Q: What does r²SCAN give for Lu2Mo3O12 (C2/c)?
A: The net spin moment is 0.00 μ_B/atom.

Q: What does r²SCAN give for Cu(HCO2)2 (P21/c)?
A: The net spin moment is 0.00 μ_B/atom.

Q: What does HSE give for AgBaS2 (C2/m, no. 12)?
A: The net spin moment is 0.00 μ_B/atom.

Task: estimate the r²SCAN result for Co3Fe3Ta2 (P-4m2, no. 115).
Answer: net spin moment 1.55 μ_B/atom

Task: estimate the GGA-PBE result for Mg2YbGd2 (I4/mmm, no. 139).
Answer: net spin moment 0.00 μ_B/atom

Q: What does r²SCAN give for Ba7O12 (I4mm, no. 107)?
A: The net spin moment is 0.00 μ_B/atom.

Q: What does r²SCAN+rVV10 give for AgTl2SbSe4 (I-42m, no. 121)?
A: The net spin moment is 0.00 μ_B/atom.

Task: estimate the r²SCAN result for Li2YBO4 (I-42m).
Answer: net spin moment 0.00 μ_B/atom